DFT results

Q: What does DD-PBE0 on HSE06 geometries give for Sc at the In position (Sc_In) in bixbyite indium oxide (charge +1, spin 1/2, on the In site with 6 O at a mean 2.19 Å, about C1 symmetry, nucleus: O with 3 In at 2.10 to 2.28 Å and 1 Sc at 2.17 Å, 2.67 Å from the atom with the most spin)?
A: The ¹⁷O A_iso is -9.52 MHz, the electron–nuclear dipolar coupling constant T for ¹⁷O (A∥ = A_iso + 2T) is -20.7 MHz, the ¹⁷O quadrupolar coupling constant C_Q is -3.85 MHz and the Voronoi spin population of the atom is 0.120 electrons.

Q: What does DD-PBE0 on HSE06 geometries give for Fe at the Ti position (Fe_Ti) in rutile titanium dioxide (charge +2, spin 2, about Cs symmetry, nucleus: O with 3 Ti at 1.94 to 1.98 Å, 4.14 Å from the atom with the most spin, mean of 2 alike)?
A: The ¹⁷O A_iso is -0.83 MHz, the electron–nuclear dipolar coupling constant T for ¹⁷O (A∥ = A_iso + 2T) is -1.05 MHz, the ¹⁷O quadrupolar coupling constant C_Q is 1.41 MHz and the Voronoi spin population of the atom is 0.021 electrons.

Task: estimate the DD-PBE0 on HSE06 geometries result for Ti at the Hf position (Ti_Hf) in monoclinic hafnium oxide (P21/c, #14) (charge +1, spin 1/2, about C1 symmetry, nucleus: O with 1 Ti at 1.88 Å and 2 Hf at 2.16 to 2.21 Å, 2.6 Å from the atom with the most spin).
Answer: ¹⁷O A_iso -13.3 MHz, electron–nuclear dipolar coupling constant T for ¹⁷O (A∥ = A_iso + 2T) -14.7 MHz, ¹⁷O quadrupolar coupling constant C_Q -2.01 MHz and Voronoi spin population of the atom 0.088 electrons

Q: What does r2SCAN on HSE06 geometries give for P at the O position (P_O) in IGZO (P2/m, #10) (Ga and Zn ordered in rows, charge 0, spin 1/2, on the O site with 2 Ga and 2 Zn at a mean 2.03 Å, about Cs symmetry, nucleus: O with 1 Ga at 1.84 Å and 2 Zn at 1.95 to 1.98 Å, 2.87 Å from the atom with the most spin, mean of 2 alike) (remark: this charge is never the stable one; in a test radical the isotropic part was over 25% off the all-electron value)?
A: The ¹⁷O A_iso is -51.2 MHz and the electron–nuclear dipolar coupling constant T for ¹⁷O (A∥ = A_iso + 2T) is -12.9 MHz.

Task: estimate the HSE06 hybrid DFT result for Cu at the Al position (Cu_Al) in corundum (alumina) (charge -1, spin 1/2, about C1 symmetry, nucleus: O with 3 Al at 1.80 to 1.92 Å and 1 Cu at 2.16 Å, 2.16 Å from the atom with the most spin).
Answer: ¹⁷O A_iso -7.17 MHz, electron–nuclear dipolar coupling constant T for ¹⁷O (A∥ = A_iso + 2T) -3.69 MHz, ¹⁷O quadrupolar coupling constant C_Q 2.59 MHz, η_EFG 0.68, Voronoi spin population of the atom 0.015 electrons and s-orbital spin population in the atom's PAW sphere 0.001 electrons

Task: estimate the HSE06 hybrid DFT result for the C–O complex (C_Si–O_i) in α-quartz silica (charge -1, spin 1/2, about C1 symmetry, nucleus: O with 2 Si at 1.58 to 1.71 Å, 2.34 Å from the atom with the most spin) (remark: this charge is never the stable one).
Answer: ¹⁷O A_iso -16.5 MHz, electron–nuclear dipolar coupling constant T for ¹⁷O (A∥ = A_iso + 2T) -7.00 MHz, ¹⁷O quadrupolar coupling constant C_Q -5.41 MHz, η_EFG 0.08, Voronoi spin population of the atom 0.036 electrons and s-orbital spin population in the atom's PAW sphere 0.002 electrons

Q: What does r2SCAN on HSE06 geometries give for C on O's site in monoclinic ZrO2 (P21/c) (charge +1, spin 1/2, on the O site with 3 Zr at a mean 2.09 Å, about C1 symmetry, nucleus: O with 4 Zr at 2.12 to 2.30 Å, 2.6 Å from the atom with the most spin) (remark: this charge is never the stable one; in a test radical the isotropic part was over 25% off the all-electron value)?
A: The ¹⁷O A_iso is -11.0 MHz and the electron–nuclear dipolar coupling constant T for ¹⁷O (A∥ = A_iso + 2T) is -3.38 MHz.

Task: estimate the HSE06 hybrid DFT result for Co at the Ga position (Co_Ga) in beta-gallium oxide (charge -1, spin 3/2, on the Ga site with 6 O at a mean 2.00 Å, about Cs symmetry, nucleus: O with 2 Ga at 1.81 Å and 1 Co at 2.00 Å, 2.0 Å from the atom with the most spin).
Answer: ¹⁷O A_iso -17.6 MHz, electron–nuclear dipolar coupling constant T for ¹⁷O (A∥ = A_iso + 2T) -1.69 MHz, ¹⁷O quadrupolar coupling constant C_Q 5.86 MHz, η_EFG 0.35, Voronoi spin population of the atom 0.044 electrons and s-orbital spin population in the atom's PAW sphere 0.006 electrons

Task: estimate the HSE06 hybrid DFT result for Ga on Hf's site in HfZrO4 (Pc) (polar orthorhombic phase, Hf and Zr in alternate (001) planes, charge +1, spin 1, about C1 symmetry, nucleus: O with 1 Ga at 2.01 Å, 1 Zr at 2.35 Å and 1 Hf at 2.47 Å, with the most spin) (remark: a lower, rearranged state exists).
Answer: ¹⁷O A_iso -27.1 MHz, electron–nuclear dipolar coupling constant T for ¹⁷O (A∥ = A_iso + 2T) -64.6 MHz, ¹⁷O quadrupolar coupling constant C_Q -13.8 MHz, η_EFG 0.36, Voronoi spin population of the atom 0.895 electrons and s-orbital spin population in the atom's PAW sphere 0.013 electrons

Q: What does r2SCAN on HSE06 geometries give for a magnesium–oxygen divacancy (V_Mg–V_O) in B1 magnesium oxide (charge -1, spin 1/2, about C4v symmetry, nucleus: O with 6 Mg at 2.09 to 2.14 Å, 2.09 Å from the atom with the most spin, mean of 4 alike) (remark: in a test radical the isotropic part was over 25% off the all-electron value)?
A: The ¹⁷O A_iso is -23.3 MHz and the electron–nuclear dipolar coupling constant T for ¹⁷O (A∥ = A_iso + 2T) is -3.93 MHz.

Q: What does r2SCAN on HSE06 geometries give for a vacancy of Si in HfSiO4 (I41/amd) (charge -3, spin 1/2, about Cs symmetry, nucleus: O with 1 Si at 1.62 Å and 2 Hf at 2.26 Å, 2.22 Å from the atom with the most spin) (remark: this charge is never the stable one; in a test radical the isotropic part was over 25% off the all-electron value)?
A: The ¹⁷O A_iso is -82.9 MHz and the electron–nuclear dipolar coupling constant T for ¹⁷O (A∥ = A_iso + 2T) is -14.4 MHz.

Q: What does r2SCAN on HSE06 geometries give for the N–N complex (N_O–N_O) in wurtzite zinc oxide (P63mc, #186) (charge -1, spin 1/2, about Cs symmetry, nucleus: O with 4 Zn at 1.97 to 2.00 Å, 3.25 Å from the atom with the most spin, mean of 2 alike) (remark: in a test radical the isotropic part was over 25% off the all-electron value)?
A: The ¹⁷O A_iso is -4.28 MHz and the electron–nuclear dipolar coupling constant T for ¹⁷O (A∥ = A_iso + 2T) is -3.02 MHz.